Computed values

At the vdW-DF3-opt2 level, Zn4Ge4Te3Se (P3m1) shows an atomic volume of 22.0 Å³ per atom.
At the optB88-vdW level, tetragonal Sn2CaS3 (I4/mmm, no. 139) shows a ΔEf of -1.28 eV atom⁻¹.
At the r2SCAN meta-GGA level, cubic AuHf3N (Pm-3m, no. 221) shows a density of electronic states g(E) within roughly 0.4 eV on either side of the Fermi level of 0.518 states/eV per atom, a GH of 92.94 GPa, a Hill Young's modulus EH of 239.0 GPa, a c11 of 350.9 GPa, a c12 of 103.7 GPa and a c44 of 76.68 GPa.
At the r2SCAN+SOC level, a neutral Rh vacancy in SrCa3Rh (P-1) (30-atom cell) shows a density of electronic states g(E) within roughly 0.4 eV on either side of the Fermi level of 0.739 states/eV per atom.
According to HSE06 hybrid DFT, cubic InCuAgHf (F-43m, no. 216) has a computed band gap of 0.00 eV.
At the HSE06 hybrid DFT level, a neutral nitrogen-site vacancy (v_{N}) in cubic VRbN2 (Fd-3m, no. 227) (32-atom host supercell) (remark: doubtful: the moment doesn't fit the electron count, so bands are partly filled on this k-mesh) shows a computed largest energy gap near the Fermi level of 1.171 eV, a computed highest occupied to lowest unoccupied eigenvalue gap of 0.000 eV, a total magnetization of the cell of 0.501 Bohr magnetons and a maximum atom-resolved spin moment of 0.098 Bohr magnetons.
At the PET-OMat-S (machine-learned potential) level, sulfur replacing selenium (S_{Se}) (site 2 of 3) in monoclinic PdTa2Se6 (C2/m, no. 12) (substitution level 1/18) (remark: doubtful: it includes the strain energy of another functional's geometry) shows a substitution energy of -0.24 eV.
According to HSE06 hybrid DFT, molybdenum replacing gallium (Mo_{Ga}) in chalcopyrite silver gallium diselenide (substitution level 1/10) (remark: doubtful: it includes the strain energy of another functional's geometry) has a substitution energy of 2.38 eV.
At the HSE06 hybrid DFT level, the (010) surface plane of monoclinic ZrMg2O4 (C2/m, no. 12) (6.6 Å slab) shows an avg. NN distance rNN of 1.947 Å, an extent of the slab's atomic coordinates along the surface normal of 5.130 Å and a shortest nearest-neighbor distance of 1.890 Å.
According to r2SCAN+rVV10, a neutral Te interstitial in HfZrTa2Te8 (P-3m1) (36-atom cell, from the pure elements) (remark: doubtful: the cells may differ in a second way, such as a distortion that only some of them made, so their differences needn't come from the stated change) has a formation energy of 1.69 eV.
At the HSE06 hybrid DFT level, the (001) surface of SrLa2SnO6 (P21/c) (6.0 Å film) shows an avg. NN distance rNN of 2.199 Å, an extent of the slab's atomic coordinates along the surface normal of 4.869 Å and a shortest nearest-neighbor distance of 1.932 Å.
According to r2SCAN meta-GGA, a neutral At vacancy in Ca2SbAt (R-3m) (28-atom cell) has a mean radial displacement of the defect's first coordination shell (positive outward) of -0.013 Å and a maximum change in position of a host atom of 0.018 Å.
According to DFT (PBEsol), Ni substituting for Mg in MgTa2O6 (P42/mnm) (1 in 4) has a total magnetization of the cell of 2 Bohr magnetons and a maximum atom-resolved spin moment of 1.560 Bohr magnetons.
According to TM, a (010) film of KLi2Sb (about 14 Å thick (on the ordered crystal's own axes)) has a computed Eg^dir of 1.114 eV.
According to r2SCAN meta-GGA, the (110) surface plane of cubic FeMoV2 (Fm-3m, no. 225) (4.1 Å slab) has an avg. NN distance rNN of 2.339 Å, an extent of the slab's atomic coordinates along the surface normal of 2.165 Å and a shortest nearest-neighbor distance of 2.299 Å.
According to DFT (PBEsol), the (110) surface plane of tetragonal NiCo2Y3 (P4/mmm, no. 123) (7.0 Å slab) has a net magnetic moment μ of 0.08 μ_B/atom.
According to HISS, monoclinic Pd2Sr3Ge4 (C2/m, no. 12) has a density of electronic states g(E) within roughly 0.2 eV on either side of the Fermi level of 0.327 states/eV per atom.
According to HSE06 hybrid DFT, the (100) surface plane of tetragonal Ga4Ti2La (I4/mmm, no. 139) (10.3 Å slab) has a computed band gap of 0.00 eV.
According to DFT (PBEsol), trigonal SnCa2Te3 (P-3m1, no. 164) has an atomic volume of 31.5 Å³ per atom.
At the DFT (PBEsol) level, Mo substituting for V in VPd4Cu3 (Pmma) (1 in 4) shows a length of lattice vector a of 8.663 Å, a unit cell dimension b of 5.452 Å, a unit cell dimension c of 4.489 Å, an average distance from the dopant site to its 12 nearest neighbors of 2.669 Å and a relative change in volume per atom of 0.708 %.
At the r2SCAN meta-GGA level, the (11-20) surface of CoNi4Cu3 (P3m1) (3.7 Å film) shows a net magnetic moment μ of 0.66 μ_B/atom.
According to r2SCAN meta-GGA, the (010) surface plane of monoclinic SrSbS2I (P2_1/m, no. 11) (13.1 Å slab) (remark: doubtful: it includes the strain energy of another functional's geometry) has a surface formation energy of 0.25 J/m^2.
According to SevenNet-l3i5 (machine-learned potential), rhombohedral PdIr2Fe (R-3m, no. 166) has a K0 of 258 GPa.
According to HSE06 hybrid DFT, a neutral ruthenium-site vacancy (V_{Ru}) in a sheet of TlRuOCl4 (28-atom host supercell, chemical potentials taken from the elemental phases) (remark: doubtful: it includes the strain energy of another functional's geometry) has a formation energy of 5.56 eV.
At the r2SCAN meta-GGA level, the (10-10) surface of La3Rh2PtSn3 (P-62m) (19.4 Å film) shows an avg. NN distance rNN of 2.877 Å, an extent of the slab's atomic coordinates along the surface normal of 18.24 Å and a shortest nearest-neighbor distance of 2.676 Å.
At the HSE06 hybrid DFT level, an ultrathin sheet of monoclinic MoWSTe3 (P2_1/m, no. 11) (2 layers thick) shows an ionization potential (IP) of 4.68 eV.
At the HSE06 hybrid DFT level, Ba6ZnIn3Ge4 (C2) shows a computed band gap of 0.00 eV.
At the DFT (PBEsol) level, the (100) surface plane of monoclinic Eu2CN2Cl2 (C2/m, no. 12) (14.2 Å slab) shows an avg. NN distance rNN of 2.031 Å, an extent of the slab's atomic coordinates along the surface normal of 12.15 Å and a shortest nearest-neighbor distance of 1.235 Å.
At the r2SCAN meta-GGA level, nitrogen replacing oxygen (N_{O}) in orthorhombic La5Si3O (Fmmm, no. 69) (substitution level 1/4) (remark: doubtful: the cells may differ in a second way, such as a distortion that only some of them made, so their differences needn't come from the stated change) shows a length of lattice vector a of 11.47 Å, a unit cell dimension b of 11.47 Å and a unit cell dimension c of 14.37 Å.
At the r2SCAN+D3(BJ) level, a neutral selenium-site vacancy (V_{Se}) in orthorhombic WTa3S6Se2 (Imm2, no. 44) (24-atom host supercell) shows a density of electronic states g(E) within roughly 0.4 eV on either side of the Fermi level of 0.329 states/eV per atom.
At the HSE06 hybrid DFT level, In4GaAsSb4 (R3m) shows a density of electronic states g(E) within roughly 0.4 eV on either side of the Fermi level of 0.044 states/eV per atom.
According to HSE06 hybrid DFT, a neutral germanium-site vacancy (V_{Ge}) in tetragonal AuLa2Ge (P4/mmm, no. 123) (32-atom host supercell) has a density of electronic states g(E) within roughly 0.4 eV on either side of the Fermi level of 0.624 states/eV per atom.